## YScO$_{3}$ [R3c, no. 161]
GGA-PBEsol results
a-axis length: 5.541 Å
cell length c: 14.29 Å

## (110)-oriented MoCrB$_{2}$ surface [I4$_{1}$md, no. 109], 5.4 Å thin film
GGA-PBE results
remark: doubtful
density of states within about 0.2 eV of the Fermi energy: 0.695 states/eV per atom

## 2H-MoTe2 [P63/mmc], sheet, 1 layer
DFT-LDA results
valence band maximum below the vacuum level: 5.1 eV
measured: MoTe2 (P63/mmc): ionisation energy 4.9 eV ((0001) face, photoemission)

## BiSb$_{3}$SSe$_{5}$ [Cm, no. 8]
PBE+D3(BJ) results
volume per atom: 26 Å3/atom

## orthorhombic La$_{2}$Ti$_{2}$O$_{7}$ [Cmc2$_{1}$, no. 36]
GGA-PBEsol results
a-axis length: 3.892 Å
b-axis lattice constant: 25.43 Å
cell length c: 5.529 Å

## ZrGe$_{3}$Si$_{2}$N$_{8}$ [R$\bar{3}$m, no. 166]
HSE06@PBE results
theoretical maximum bandgap in the neighbourhood of the Fermi energy: 2.388 eV
theoretical energy of the lowest unoccupied state relative to the highest occupied state: 2.388 eV

## ordered W$_{0.75}$Mo$_{0.25}$Si$_{2}$ [Cmmm, no. 65], neutral vacancy on the W sublattice (VW) (site 2 of 2), 36-atom supercell, referenced to the pure elements
PET-OMAD-S (machine-learned potential) results
formation energy: 3.4 eV

## NbWGe$_{2}$Si$_{2}$ [C2/m, no. 12]
r2SCAN+rVV10 results
density of states within about 0.2 eV of the Fermi energy: 0.246 states/eV per atom

## MoSeTe [Pmn2$_{1}$, no. 31]
r2SCAN+D3(BJ) results
a-axis length: 3.390 Å
b-axis lattice constant: 6.135 Å
cell length c: 13.39 Å

## Li$_{3}$BN$_{2}$ [I4$_{1}$/amd, no. 141]
GGA-PBE results
remark: doubtful: it includes the strain energy of another functional's geometry
E$_{form}$: -0.8 eV/atom
measured: Li3BN2 (phase not stated): formation enthalpy -534.5 kJ/mol (298 K, oxide melt solution calorimetry)

## ordered SrTe$_{0.5}$S$_{0.5}$ [P4/mmm, no. 123]
MACE-MPA-0 (machine-learned potential) results
volume per atom: 33 Å3/atom

## NaLiHfWO$_{6}$ [R3, no. 146]
PET-OMat-S (machine-learned potential) results
second-order elastic constant C$_{44}$: 86.48 GPa
maximum phonon frequency at Γ (simulation cell): 887.5 cm^-1
formation energy referenced to the R3 phases of Li$_{2}$HfWO$_{6}$ and Na$_{2}$HfWO$_{6}$: 22.34 meV per atom
polycrystalline Poisson's ratio ν (Hill average): 0.213
longitudinal acoustic velocity (polycrystalline average): 5.591 km s⁻¹
S-wave velocity of the polycrystalline material: 3.378 km s⁻¹